Relaxed structures from a DFT study of Ru(dmbd)(CO)3 adsorbed on Ru(10-15) precovered with 5.9 CO per nm²

They can include metastable forms and reference structures, such as a clean host or a free molecule. Learned potentials proposed many of the starting structures, and made any amorphous part.

A slab (C19H10O13Ru101), relaxed in rev-vdW-DF2 with the first 50 atoms held:
143
Lattice="14.2115 0 0 -6.4626 11.9131 0 0 0 27.5" pbc="T T F"
Ru 7.378 0.919 6
Ru 6.086 3.301 6
Ru 4.793 5.684 6
Ru 3.501 8.067 6
Ru 2.208 10.449 6
Ru 0.273 0.148 6.134
Ru -1.02 2.53 6.134
Ru -2.312 4.913 6.134
Ru -3.605 7.296 6.134
Ru -4.897 9.678 6.134
Ru 4.793 1.058 6.803
Ru 3.501 3.441 6.803
Ru 2.208 5.824 6.803
Ru 0.916 8.206 6.803
Ru -0.377 10.589 6.803
Ru 11.899 0.287 6.937
Ru 10.607 2.67 6.937
Ru 9.314 5.053 6.937
Ru 8.022 7.435 6.937
Ru 6.729 9.818 6.937
Ru 2.208 1.198 7.607
Ru 0.916 3.581 7.607
Ru -0.377 5.963 7.607
Ru -1.669 8.346 7.607
Ru -2.962 10.729 7.607
Ru 9.314 0.427 7.741
Ru 8.022 2.81 7.741
Ru 6.729 5.192 7.741
Ru 5.437 7.575 7.741
Ru 4.144 9.957 7.741
Ru -0.377 1.338 8.41
Ru -1.669 3.72 8.41
Ru -2.962 6.103 8.41
Ru -4.254 8.485 8.41
Ru -5.547 10.868 8.41
Ru 6.729 0.567 8.544
Ru 5.437 2.949 8.544
Ru 4.144 5.332 8.544
Ru 2.852 7.714 8.544
Ru 1.559 10.097 8.544
Ru 11.25 1.477 9.214
Ru 9.957 3.86 9.214
Ru 8.665 6.242 9.214
Ru 7.372 8.625 9.214
Ru 6.08 11.008 9.214
Ru 4.144 0.706 9.348
Ru 2.852 3.089 9.348
Ru 1.559 5.471 9.348
Ru 0.267 7.854 9.348
Ru -1.026 10.237 9.348
Ru 8.672 1.614 9.994
Ru 7.372 3.996 10.009
Ru 6.085 6.392 10.005
Ru 4.8 8.771 10.019
Ru 3.491 11.145 10.022
Ru 0.266 3.214 10.132
Ru -1.028 5.62 10.121
Ru -2.328 7.992 10.126
Ru 1.555 0.85 10.169
Ru -3.621 10.39 10.155
Ru 6.076 1.752 10.771
Ru 4.787 4.125 10.8
Ru 3.482 6.541 10.79
Ru 2.193 8.909 10.769
Ru 0.9 11.271 10.76
Ru 13.188 0.97 10.941
Ru 11.889 3.37 10.913
Ru 10.601 5.745 10.887
Ru 9.304 8.119 10.927
Ru 8.011 10.515 10.941
Ru 3.481 1.885 11.63
Ru 2.177 4.282 11.57
Ru 0.876 6.651 11.63
Ru -0.437 9.025 11.578
Ru -1.711 11.401 11.601
Ru 10.579 1.118 11.722
Ru 9.301 3.504 11.707
Ru 7.999 5.852 11.706
Ru 6.669 8.228 11.777
Ru 5.356 10.622 11.805
Ru -1.714 6.808 12.327
Ru -2.969 9.144 12.33
Ru -0.413 4.423 12.434
Ru 0.944 2.099 12.513
Ru 6.686 3.659 12.483
Ru 5.383 5.979 12.462
Ru 4.082 8.377 12.471
Ru 2.761 10.755 12.478
Ru -4.247 11.561 12.502
Ru 8.055 1.265 12.557
Ru 12.397 2.179 13.107
Ru 11.2 4.57 13.134
Ru 8.65 9.239 13.108
Ru 10.04 6.948 13.153
Ru 7.314 11.705 13.214
Ru 5.474 1.423 13.335
Ru 4.201 3.888 13.284
Ru 2.921 6.183 13.263
Ru 1.531 8.525 13.348
Ru 0.209 10.931 13.351
C 7.179 8.05 13.828
C 5.641 10.736 13.863
C 1.942 2.581 14.182
C 8.808 1.543 14.28
C -0.176 4.917 14.253
C -4.949 10.927 14.379
C 5.599 2.951 14.618
C 13.408 1.111 14.738
O 2.636 3.47 14.672
C 2.443 7.588 14.812
O 6.741 7.593 14.826
C 0.388 9.46 14.768
C 6.207 0.239 14.887
O 5.105 10.442 14.876
C 10.991 4.291 15.002
C 10.288 7.172 15.03
Ru 1.197 0.931 15.052
O -4.9 9.879 15.053
O 12.44 1.678 15.242
O 9.217 1.666 15.353
O -0.023 5.188 15.37
O 5.915 3.335 15.69
O -0.054 9.208 15.829
O 2.722 7.369 15.935
H 3.881 0.414 15.97
O 6.264 0.324 16.06
O 10.874 4.135 16.141
O -3.763 7.332 16.162
C 3.019 0.988 16.31
H 3.232 2.037 16.514
H -0.272 2.736 16.749
C 0.707 2.255 16.754
H 1.548 2.94 16.872
C 2.042 0.257 17.055
H -3.297 10.328 17.068
C 0.785 0.916 17.252
H -4.997 10.127 17.571
C -4.135 10.803 17.592
H 7.258 11.095 17.569
H 12.889 0.759 17.672
C 13.824 0.228 17.889
H -3.833 10.93 18.647
H 13.962 0.227 18.984

A slab (C19H10O13Ru101), relaxed in rev-vdW-DF2 with the first 50 atoms held:
143
Lattice="14.2115 0 0 -6.4626 11.9131 0 0 0 27.5" pbc="T T F"
Ru 7.378 0.919 6
Ru 6.086 3.301 6
Ru 4.793 5.684 6
Ru 3.501 8.067 6
Ru 2.208 10.449 6
Ru 0.273 0.148 6.134
Ru -1.02 2.53 6.134
Ru -2.312 4.913 6.134
Ru -3.605 7.296 6.134
Ru -4.897 9.678 6.134
Ru 4.793 1.058 6.803
Ru 3.501 3.441 6.803
Ru 2.208 5.824 6.803
Ru 0.916 8.206 6.803
Ru -0.377 10.589 6.803
Ru 11.899 0.287 6.937
Ru 10.607 2.67 6.937
Ru 9.314 5.053 6.937
Ru 8.022 7.435 6.937
Ru 6.729 9.818 6.937
Ru 2.208 1.198 7.607
Ru 0.916 3.581 7.607
Ru -0.377 5.963 7.607
Ru -1.669 8.346 7.607
Ru -2.962 10.729 7.607
Ru 9.314 0.427 7.741
Ru 8.022 2.81 7.741
Ru 6.729 5.192 7.741
Ru 5.437 7.575 7.741
Ru 4.144 9.957 7.741
Ru -0.377 1.338 8.41
Ru -1.669 3.72 8.41
Ru -2.962 6.103 8.41
Ru -4.254 8.485 8.41
Ru -5.547 10.868 8.41
Ru 6.729 0.567 8.544
Ru 5.437 2.949 8.544
Ru 4.144 5.332 8.544
Ru 2.852 7.714 8.544
Ru 1.559 10.097 8.544
Ru 11.25 1.477 9.214
Ru 9.957 3.86 9.214
Ru 8.665 6.242 9.214
Ru 7.372 8.625 9.214
Ru 6.08 11.008 9.214
Ru 4.144 0.706 9.348
Ru 2.852 3.089 9.348
Ru 1.559 5.471 9.348
Ru 0.267 7.854 9.348
Ru -1.026 10.237 9.348
Ru 8.666 1.612 9.991
Ru 7.363 3.985 9.989
Ru 6.07 6.363 9.996
Ru 4.776 8.769 10.005
Ru 3.491 11.146 10.018
Ru 0.274 3.219 10.137
Ru -1.025 5.619 10.126
Ru -2.328 7.993 10.128
Ru 1.557 0.851 10.162
Ru -3.613 10.389 10.162
Ru 6.071 1.727 10.779
Ru 4.772 4.132 10.779
Ru 3.503 6.544 10.807
Ru 2.186 8.909 10.771
Ru 0.906 11.265 10.77
Ru 13.187 0.963 10.942
Ru 11.891 3.369 10.911
Ru 10.594 5.756 10.901
Ru 9.305 8.123 10.926
Ru 8.018 10.504 10.944
Ru 3.492 1.887 11.63
Ru 2.198 4.282 11.597
Ru 0.887 6.654 11.632
Ru -0.443 9.02 11.579
Ru -1.705 11.424 11.629
Ru 10.583 1.116 11.716
Ru 9.308 3.499 11.7
Ru 8.043 5.827 11.71
Ru 6.693 8.298 11.688
Ru 5.357 10.618 11.791
Ru -1.701 6.803 12.332
Ru -2.979 9.149 12.329
Ru -0.413 4.416 12.432
Ru 0.942 2.089 12.508
Ru 4.074 8.394 12.477
Ru 2.784 10.741 12.48
Ru -4.268 11.533 12.501
Ru 8.055 1.237 12.559
Ru 6.702 3.613 12.579
Ru 5.422 6.015 12.568
Ru 12.401 2.176 13.108
Ru 11.204 4.557 13.131
Ru 4.203 3.86 13.25
C 7.152 6.977 13.165
Ru 10.067 6.982 13.245
Ru 8.642 9.233 13.159
Ru 7.311 11.683 13.223
Ru 5.441 1.411 13.281
Ru 2.932 6.186 13.27
Ru 1.538 8.526 13.359
Ru 0.205 10.916 13.375
C 5.804 10.5 13.851
O 7.909 7.378 14.136
C 1.98 2.501 14.168
C -0.166 4.919 14.246
C 8.913 1.321 14.253
C 7.168 3.937 14.387
C -4.968 10.92 14.386
O 2.745 3.35 14.638
C 13.36 1.077 14.737
C 2.474 7.602 14.813
C 0.47 9.506 14.824
O 5.335 10.024 14.83
C 6.216 0.223 14.852
C -3.27 7.264 14.911
C 10.901 4.247 14.979
O -4.866 9.856 15.043
Ru 1.16 0.91 15.055
O 12.396 1.645 15.247
O 9.371 1.34 15.315
O -0.005 5.201 15.36
O 7.447 4.139 15.491
O 2.774 7.39 15.932
O -2.745 7.467 15.921
O 0.127 9.293 15.93
H 3.776 0.229 16.042
O 6.184 0.518 15.994
O 10.713 4.074 16.107
C 2.951 0.873 16.348
H 3.237 1.91 16.534
C 0.718 2.317 16.707
H -0.23 2.856 16.663
H 1.597 2.952 16.82
C 1.905 0.238 17.09
H -3.552 10.246 17.219
C 0.699 0.994 17.25
H -5.298 10.154 17.569
H 7.034 11.289 17.598
H 12.8 1.017 17.686
C -4.401 10.776 17.665
C 13.69 0.413 17.902
H -4.191 10.896 18.742
H 13.84 0.413 18.995

A slab (C19H10O13Ru101), relaxed in rev-vdW-DF2 with the first 50 atoms held:
143
Lattice="14.2115 0 0 -6.4626 11.9131 0 0 0 27.5" pbc="T T F"
Ru 7.378 0.919 6
Ru 6.086 3.301 6
Ru 4.793 5.684 6
Ru 3.501 8.067 6
Ru 2.208 10.449 6
Ru 0.273 0.148 6.134
Ru -1.02 2.53 6.134
Ru -2.312 4.913 6.134
Ru -3.605 7.296 6.134
Ru -4.897 9.678 6.134
Ru 4.793 1.058 6.803
Ru 3.501 3.441 6.803
Ru 2.208 5.824 6.803
Ru 0.916 8.206 6.803
Ru -0.377 10.589 6.803
Ru 11.899 0.287 6.937
Ru 10.607 2.67 6.937
Ru 9.314 5.053 6.937
Ru 8.022 7.435 6.937
Ru 6.729 9.818 6.937
Ru 2.208 1.198 7.607
Ru 0.916 3.581 7.607
Ru -0.377 5.963 7.607
Ru -1.669 8.346 7.607
Ru -2.962 10.729 7.607
Ru 9.314 0.427 7.741
Ru 8.022 2.81 7.741
Ru 6.729 5.192 7.741
Ru 5.437 7.575 7.741
Ru 4.144 9.957 7.741
Ru -0.377 1.338 8.41
Ru -1.669 3.72 8.41
Ru -2.962 6.103 8.41
Ru -4.254 8.485 8.41
Ru -5.547 10.868 8.41
Ru 6.729 0.567 8.544
Ru 5.437 2.949 8.544
Ru 4.144 5.332 8.544
Ru 2.852 7.714 8.544
Ru 1.559 10.097 8.544
Ru 11.25 1.477 9.214
Ru 9.957 3.86 9.214
Ru 8.665 6.242 9.214
Ru 7.372 8.625 9.214
Ru 6.08 11.008 9.214
Ru 4.144 0.706 9.348
Ru 2.852 3.089 9.348
Ru 1.559 5.471 9.348
Ru 0.267 7.854 9.348
Ru -1.026 10.237 9.348
Ru 8.672 1.614 9.994
Ru 7.372 3.996 10.009
Ru 6.085 6.392 10.005
Ru 4.8 8.771 10.019
Ru 3.491 11.145 10.021
Ru 0.266 3.214 10.132
Ru -1.028 5.62 10.121
Ru -2.328 7.992 10.126
Ru 1.554 0.85 10.169
Ru -3.621 10.39 10.155
Ru 6.076 1.752 10.771
Ru 4.787 4.125 10.8
Ru 3.482 6.541 10.79
Ru 2.193 8.909 10.769
Ru 0.9 11.271 10.76
Ru 13.188 0.97 10.941
Ru 11.889 3.37 10.913
Ru 10.601 5.745 10.887
Ru 9.304 8.12 10.927
Ru 8.011 10.515 10.942
Ru 3.481 1.885 11.63
Ru 2.177 4.282 11.57
Ru 0.876 6.651 11.63
Ru -0.437 9.025 11.578
Ru -1.711 11.401 11.601
Ru 10.579 1.118 11.722
Ru 9.301 3.504 11.707
Ru 8 5.852 11.706
Ru 6.669 8.228 11.777
Ru 5.356 10.622 11.806
Ru -1.714 6.808 12.327
Ru -2.969 9.144 12.33
Ru -0.413 4.424 12.435
Ru 0.944 2.099 12.514
Ru 6.686 3.659 12.483
Ru 5.382 5.979 12.462
Ru 4.082 8.377 12.471
Ru 2.761 10.755 12.478
Ru -4.247 11.561 12.502
Ru 8.055 1.265 12.557
Ru 12.397 2.18 13.106
Ru 11.2 4.57 13.133
Ru 8.65 9.239 13.108
Ru 10.04 6.948 13.153
Ru 7.313 11.705 13.214
Ru 5.474 1.423 13.334
Ru 4.202 3.888 13.284
Ru 2.921 6.183 13.263
Ru 1.531 8.526 13.348
Ru 0.209 10.931 13.351
C 7.177 8.054 13.83
C 5.637 10.74 13.863
C 1.944 2.58 14.181
C 8.808 1.541 14.28
C -0.178 4.918 14.253
C -4.949 10.928 14.38
C 5.599 2.951 14.618
C 13.408 1.112 14.739
O 2.638 3.468 14.671
C 2.444 7.588 14.811
O 6.738 7.6 14.828
C 0.391 9.462 14.77
C 6.206 0.239 14.887
O 5.099 10.45 14.876
C 10.989 4.291 15.002
C 10.283 7.171 15.031
Ru 1.196 0.931 15.052
O -4.898 9.879 15.053
O 12.44 1.681 15.242
O 9.218 1.663 15.353
O -0.025 5.189 15.37
O 5.918 3.336 15.689
O -0.048 9.21 15.832
O 2.723 7.37 15.934
H 3.877 0.403 15.974
O 6.262 0.324 16.06
O 10.87 4.134 16.141
O -3.771 7.329 16.163
C 3.018 0.982 16.311
H 3.235 2.031 16.514
H -0.265 2.748 16.743
C 0.712 2.262 16.751
H 1.555 2.944 16.868
C 2.035 0.258 17.057
H -3.311 10.325 17.076
C 0.782 0.924 17.253
H -5.013 10.13 17.573
C -4.149 10.803 17.597
H 7.249 11.11 17.581
H 12.885 0.777 17.667
C 13.817 0.245 17.892
H -3.849 10.93 18.653
H 13.952 0.253 18.987

A slab (C19H10O13Ru101), relaxed in rev-vdW-DF2 with the first 50 atoms held:
143
Lattice="14.2115 0 0 -6.4626 11.9131 0 0 0 27.5" pbc="T T F"
Ru 7.378 0.919 6
Ru 6.086 3.301 6
Ru 4.793 5.684 6
Ru 3.501 8.067 6
Ru 2.208 10.449 6
Ru 0.273 0.148 6.134
Ru -1.02 2.53 6.134
Ru -2.312 4.913 6.134
Ru -3.605 7.296 6.134
Ru -4.897 9.678 6.134
Ru 4.793 1.058 6.803
Ru 3.501 3.441 6.803
Ru 2.208 5.824 6.803
Ru 0.916 8.206 6.803
Ru -0.377 10.589 6.803
Ru 11.899 0.287 6.937
Ru 10.607 2.67 6.937
Ru 9.314 5.053 6.937
Ru 8.022 7.435 6.937
Ru 6.729 9.818 6.937
Ru 2.208 1.198 7.607
Ru 0.916 3.581 7.607
Ru -0.377 5.963 7.607
Ru -1.669 8.346 7.607
Ru -2.962 10.729 7.607
Ru 9.314 0.427 7.741
Ru 8.022 2.81 7.741
Ru 6.729 5.192 7.741
Ru 5.437 7.575 7.741
Ru 4.144 9.957 7.741
Ru -0.377 1.338 8.41
Ru -1.669 3.72 8.41
Ru -2.962 6.103 8.41
Ru -4.254 8.485 8.41
Ru -5.547 10.868 8.41
Ru 6.729 0.567 8.544
Ru 5.437 2.949 8.544
Ru 4.144 5.332 8.544
Ru 2.852 7.714 8.544
Ru 1.559 10.097 8.544
Ru 11.25 1.477 9.214
Ru 9.957 3.86 9.214
Ru 8.665 6.242 9.214
Ru 7.372 8.625 9.214
Ru 6.08 11.008 9.214
Ru 4.144 0.706 9.348
Ru 2.852 3.089 9.348
Ru 1.559 5.471 9.348
Ru 0.267 7.854 9.348
Ru -1.026 10.237 9.348
Ru 8.671 1.614 9.992
Ru 7.376 3.996 10.012
Ru 6.084 6.39 10.011
Ru 4.797 8.771 10.025
Ru 3.49 11.149 10.012
Ru 0.269 3.214 10.133
Ru -1.032 5.62 10.114
Ru -2.323 7.995 10.129
Ru 1.555 0.851 10.173
Ru -3.621 10.389 10.159
Ru 6.073 1.762 10.765
Ru 4.778 4.13 10.81
Ru 3.49 6.539 10.757
Ru 2.208 8.894 10.758
Ru 0.886 11.279 10.78
Ru 13.184 0.968 10.943
Ru 11.891 3.369 10.913
Ru 10.601 5.744 10.888
Ru 9.302 8.12 10.927
Ru 8.012 10.513 10.943
Ru 3.483 1.896 11.638
Ru 2.185 4.274 11.577
Ru 0.873 6.642 11.624
Ru -0.434 9.018 11.619
Ru -1.707 11.397 11.599
Ru 10.579 1.124 11.718
Ru 9.306 3.506 11.705
Ru 7.993 5.848 11.71
Ru 6.674 8.232 11.764
Ru 5.355 10.619 11.799
Ru -1.712 6.812 12.328
Ru -2.972 9.141 12.334
Ru -0.407 4.425 12.437
Ru 0.936 2.09 12.516
Ru 6.688 3.663 12.477
Ru 5.39 5.974 12.465
Ru 4.055 8.369 12.474
Ru 2.76 10.759 12.461
Ru -4.246 11.562 12.508
Ru 8.04 1.262 12.553
Ru 12.399 2.182 13.113
Ru 11.204 4.567 13.135
Ru 8.65 9.235 13.113
Ru 10.035 6.942 13.153
Ru 7.304 11.692 13.212
Ru 5.458 1.421 13.35
Ru 4.208 3.869 13.303
Ru 2.895 6.221 13.31
Ru 1.531 8.575 13.289
Ru 0.265 10.908 13.281
C 7.195 8.018 13.809
C 5.648 10.686 13.852
C 1.934 2.523 14.202
C -0.152 4.934 14.247
C 8.73 1.535 14.301
C -4.967 10.925 14.382
C 13.34 1.079 14.739
C 5.521 2.884 14.691
O 2.665 3.381 14.685
C 6.024 0.17 14.811
O 6.74 7.531 14.787
O 5.129 10.356 14.863
C 10.991 4.272 14.999
C 10.285 7.151 15.03
Ru 1.127 0.918 15.071
C 3.478 6.421 15.108
C 1.719 9.117 15.104
O -4.883 9.877 15.053
O 12.357 1.622 15.241
O 9.106 1.66 15.386
O -0.002 5.211 15.363
O 5.802 3.249 15.778
O -0.428 11.879 15.976
H 3.745 0.289 16.103
O 10.87 4.108 16.137
O 3.819 6.525 16.207
O -3.764 7.306 16.163
O 1.862 9.407 16.215
C 2.9 0.911 16.397
H 3.157 1.954 16.59
C 0.638 2.31 16.728
H -0.316 2.836 16.674
H 1.508 2.955 16.855
C 1.855 0.25 17.115
H -3.575 10.274 17.24
C 0.632 0.982 17.26
H -5.321 10.151 17.575
H 6.988 11.251 17.563
H 12.727 0.967 17.669
C -4.435 10.788 17.683
C 13.623 0.374 17.887
H -4.235 10.904 18.763
H 13.759 0.358 18.981

A slab (C19H10O13Ru101), relaxed in rev-vdW-DF2 with the first 50 atoms held:
143
Lattice="14.2115 0 0 -6.4626 11.9131 0 0 0 27.5" pbc="T T F"
Ru 7.378 0.919 6
Ru 6.086 3.301 6
Ru 4.793 5.684 6
Ru 3.501 8.067 6
Ru 2.208 10.449 6
Ru 0.273 0.148 6.134
Ru -1.02 2.53 6.134
Ru -2.312 4.913 6.134
Ru -3.605 7.296 6.134
Ru -4.897 9.678 6.134
Ru 4.793 1.058 6.803
Ru 3.501 3.441 6.803
Ru 2.208 5.824 6.803
Ru 0.916 8.206 6.803
Ru -0.377 10.589 6.803
Ru 11.899 0.287 6.937
Ru 10.607 2.67 6.937
Ru 9.314 5.053 6.937
Ru 8.022 7.435 6.937
Ru 6.729 9.818 6.937
Ru 2.208 1.198 7.607
Ru 0.916 3.581 7.607
Ru -0.377 5.963 7.607
Ru -1.669 8.346 7.607
Ru -2.962 10.729 7.607
Ru 9.314 0.427 7.741
Ru 8.022 2.81 7.741
Ru 6.729 5.192 7.741
Ru 5.437 7.575 7.741
Ru 4.144 9.957 7.741
Ru -0.377 1.338 8.41
Ru -1.669 3.72 8.41
Ru -2.962 6.103 8.41
Ru -4.254 8.485 8.41
Ru -5.547 10.868 8.41
Ru 6.729 0.567 8.544
Ru 5.437 2.949 8.544
Ru 4.144 5.332 8.544
Ru 2.852 7.714 8.544
Ru 1.559 10.097 8.544
Ru 11.25 1.477 9.214
Ru 9.957 3.86 9.214
Ru 8.665 6.242 9.214
Ru 7.372 8.625 9.214
Ru 6.08 11.008 9.214
Ru 4.144 0.706 9.348
Ru 2.852 3.089 9.348
Ru 1.559 5.471 9.348
Ru 0.267 7.854 9.348
Ru -1.026 10.237 9.348
Ru 8.67 1.618 10.019
Ru 7.378 4.005 10.018
Ru 6.085 6.389 10.025
Ru 4.793 8.766 10.025
Ru 3.505 11.15 10.023
Ru 1.562 0.846 10.13
Ru 0.266 3.225 10.13
Ru -1.031 5.612 10.129
Ru -2.314 7.992 10.134
Ru -3.616 10.374 10.126
Ru 6.08 1.752 10.766
Ru 4.784 4.146 10.775
Ru 3.487 6.521 10.765
Ru 2.203 8.901 10.768
Ru 0.904 11.288 10.767
Ru 13.169 0.98 10.935
Ru 11.868 3.358 10.919
Ru 10.58 5.737 10.923
Ru 9.292 8.123 10.935
Ru 7.992 10.504 10.9
Ru 3.462 1.878 11.626
Ru 2.163 4.271 11.599
Ru 0.877 6.639 11.594
Ru -0.411 9.026 11.633
Ru -1.713 11.4 11.584
Ru 10.579 1.104 11.717
Ru 9.285 3.492 11.708
Ru 7.977 5.885 11.722
Ru 6.706 8.259 11.712
Ru 5.404 10.64 11.718
Ru 0.93 2.046 12.345
Ru -0.406 4.402 12.339
Ru -1.706 6.794 12.345
Ru -2.949 9.193 12.343
Ru -4.285 11.557 12.332
Ru 7.989 1.244 12.463
Ru 6.707 3.634 12.483
Ru 5.401 6.025 12.482
Ru 4.099 8.382 12.482
Ru 2.83 10.785 12.48
Ru 12.603 2.238 13.179
Ru 11.262 4.571 13.185
Ru 10.036 6.966 13.183
Ru 8.721 9.379 13.194
Ru 7.451 11.736 13.185
Ru 5.456 1.43 13.314
Ru 4.183 3.78 13.306
Ru 1.576 8.583 13.314
Ru 0.3 10.934 13.335
Ru 2.826 6.15 13.368
C 11.27 2.933 14.559
C 9.921 5.457 14.565
C 7.477 10.242 14.606
C 13.449 1.1 14.733
C 5.544 2.968 14.667
C 9.498 8.28 14.743
C 5.937 0.142 14.844
C 3.304 4.861 14.844
C 1.796 7.146 14.793
C 1.497 10.074 14.763
H 5.923 6.088 15.208
O 10.725 2.625 15.546
O 9.375 5.179 15.562
O 6.01 3.244 15.716
H 6.836 7.51 15.749
O 7.002 10.003 15.653
O -0.618 1.218 15.889
O 1.337 7.044 15.871
O 9.649 8.314 15.905
O 1.899 10.247 15.856
O 5.721 0.053 15.994
O 3.137 4.61 15.982
H 4.929 8.949 16.048
C 6.309 6.619 16.11
H 7.025 5.946 16.594
C 4.479 8.253 16.758
H 3.402 8.352 16.87
C 5.143 7.005 16.97
H 4.89 4.083 17.913
C 4.676 6.197 18.073
H 6.417 4.898 18.293
H 2.744 7.212 18.335
C 5.338 4.913 18.483
O 7.796 9.928 18.542
C 6.852 9.276 18.616
C 3.582 6.72 18.829
Ru 5.262 8.206 18.866
C 4.107 9.636 19.383
H 5.163 4.714 19.549
H 3.319 6.195 19.748
O 3.366 10.47 19.662
C 5.824 7.695 20.627
O 6.115 7.377 21.695

A slab (C19H10O13Ru101), relaxed in rev-vdW-DF2 with the first 50 atoms held:
143
Lattice="14.2115 0 0 -6.4626 11.9131 0 0 0 27.5" pbc="T T F"
Ru 7.378 0.919 6
Ru 6.086 3.301 6
Ru 4.793 5.684 6
Ru 3.501 8.067 6
Ru 2.208 10.449 6
Ru 0.273 0.148 6.134
Ru -1.02 2.53 6.134
Ru -2.312 4.913 6.134
Ru -3.605 7.296 6.134
Ru -4.897 9.678 6.134
Ru 4.793 1.058 6.803
Ru 3.501 3.441 6.803
Ru 2.208 5.824 6.803
Ru 0.916 8.206 6.803
Ru -0.377 10.589 6.803
Ru 11.899 0.287 6.937
Ru 10.607 2.67 6.937
Ru 9.314 5.053 6.937
Ru 8.022 7.435 6.937
Ru 6.729 9.818 6.937
Ru 2.208 1.198 7.607
Ru 0.916 3.581 7.607
Ru -0.377 5.963 7.607
Ru -1.669 8.346 7.607
Ru -2.962 10.729 7.607
Ru 9.314 0.427 7.741
Ru 8.022 2.81 7.741
Ru 6.729 5.192 7.741
Ru 5.437 7.575 7.741
Ru 4.144 9.957 7.741
Ru -0.377 1.338 8.41
Ru -1.669 3.72 8.41
Ru -2.962 6.103 8.41
Ru -4.254 8.485 8.41
Ru -5.547 10.868 8.41
Ru 6.729 0.567 8.544
Ru 5.437 2.949 8.544
Ru 4.144 5.332 8.544
Ru 2.852 7.714 8.544
Ru 1.559 10.097 8.544
Ru 11.25 1.477 9.214
Ru 9.957 3.86 9.214
Ru 8.665 6.242 9.214
Ru 7.372 8.625 9.214
Ru 6.08 11.008 9.214
Ru 4.144 0.706 9.348
Ru 2.852 3.089 9.348
Ru 1.559 5.471 9.348
Ru 0.267 7.854 9.348
Ru -1.026 10.237 9.348
Ru 8.65 1.61 9.999
Ru 7.372 4.017 10.017
Ru 6.083 6.389 10.029
Ru 4.785 8.772 10.011
Ru 3.489 11.139 9.993
Ru 1.559 0.846 10.119
Ru 0.267 3.212 10.118
Ru -1.025 5.619 10.124
Ru -2.324 7.987 10.133
Ru -3.606 10.367 10.125
Ru 6.082 1.752 10.797
Ru 4.774 4.138 10.775
Ru 3.485 6.517 10.782
Ru 2.199 8.885 10.759
Ru 0.907 11.292 10.775
Ru 13.188 0.979 10.944
Ru 11.895 3.364 10.898
Ru 9.296 8.113 10.948
Ru 8.006 10.504 10.946
Ru 10.598 5.746 10.963
Ru 3.46 1.89 11.603
Ru 2.157 4.266 11.585
Ru 0.885 6.647 11.623
Ru -0.419 9.022 11.575
Ru -1.705 11.408 11.625
Ru 10.596 1.107 11.681
Ru 9.323 3.507 11.679
Ru 6.669 8.309 11.731
Ru 5.401 10.654 11.691
Ru 7.975 5.878 11.82
Ru 0.872 1.999 12.341
Ru -1.678 6.815 12.328
Ru -2.951 9.148 12.338
Ru -0.418 4.396 12.449
Ru 8.027 1.263 12.521
Ru 6.685 3.604 12.49
Ru 5.352 6.028 12.509
Ru 4.103 8.388 12.473
Ru 2.849 10.761 12.54
Ru -4.277 11.59 12.464
Ru 11.206 4.528 13.133
Ru 8.727 9.356 13.097
Ru 12.468 2.142 13.187
Ru 10.018 6.935 13.245
Ru 7.347 11.7 13.156
Ru 5.462 1.408 13.334
Ru 4.108 3.755 13.331
Ru 2.827 6.185 13.35
Ru 1.535 8.52 13.345
Ru 0.234 10.956 13.307
C 10.315 2.491 13.383
C 7.563 5.297 13.836
Ru 7.262 7.251 14.123
O 9.434 2.065 14.171
C 2.506 0.121 14.275
C -0.19 4.46 14.329
C 7.072 9.275 14.268
C 3.425 10.971 14.344
O 7.558 4.226 14.431
C 6.706 0.496 14.75
C 3.132 4.756 14.81
C 0.56 9.591 14.793
O 6.606 10.273 14.798
C 12.791 1.441 14.925
C 4.99 2.742 14.866
C 2.335 7.475 14.899
C 10.516 5.556 15.006
H -1.361 6.9 14.992
H 11.456 4.96 15.178
C 5.831 6.893 15.332
C -3.5 6.961 15.33
H -1.988 8.529 15.305
O 2.661 0.395 15.393
H 9.643 5.027 15.398
O 3.748 11.095 15.443
O -0.097 4.528 15.483
C -2.104 7.473 15.572
H -3.647 9.7 15.582
O 7.122 0.695 15.83
C 9.587 7.749 15.757
O 2.785 4.576 15.917
O 0.233 9.489 15.92
O 12.927 1.143 16.04
O 5.147 2.8 16.026
C 8.309 7.179 16.095
O 2.439 7.537 16.067
O 5.143 6.68 16.23
C -4.391 9.172 16.187
H 8.89 9.754 16.213
H 8.297 6.12 16.367
H -1.836 7.367 16.639
H 7.734 7.792 16.795
H -4.003 9.151 17.223
